- BiRhI6 [C2, no. 5]: r2SCAN+D3(BJ) mean distance from the I site to its first shell of neighbours 2.700 Å
- Cd2SiSeS3 [P1, no. 1]: PET-OMAD-S (machine-learned potential) shear modulus (Hill average) 18.86 GPa, Young's modulus (Hill average) 48.04 GPa, Poisson's ratio (Hill average) 0.274, longitudinal speed of sound in a polycrystal 3.715 km/s, transverse speed of sound in a polycrystal 2.074 km/s, elastic Debye temperature 241.2 K
- Bi2GeO5 [Cmc21, no. 36]: PBEsol formation energy -1.47 eV/atom
- Zr4GaN2S [P-6m2, no. 187]: HSE06 formation energy -1.51 eV/atom
- CdHg3Se3Te [R3m, no. 160]: PET-MAD-S 1.6 (machine-learned potential) (remark: without LO-TO splitting) highest zone-center phonon 169 cm-1
- Mg2CdO3 [P-3m1]: PET-MAD-S 1.6 (machine-learned potential) mean lattice thermal conductivity at 300 K 9.268 W/(m K), lattice thermal conductivity across the c axis at 300 K 10.29 W/(m K), lattice thermal conductivity along the c axis at 300 K 7.232 W/(m K), mean lattice thermal conductivity at 300 K with a single isotope of each element 9.549 W/(m K)
- TiMo5Al2C4 [P3m1, no. 156]: PET-OMAD-S (machine-learned potential) volume 12.1 Å³/atom
- SrCa2Se3 [P-3m1, no. 164]: LDA elastic constant C13 37.67 GPa, elastic constant C33 90.16 GPa, elastic constant C44 45.17 GPa, Poisson's ratio (Hill average) 0.237, longitudinal speed of sound in a polycrystal 4.839 km/s, transverse speed of sound in a polycrystal 2.841 km/s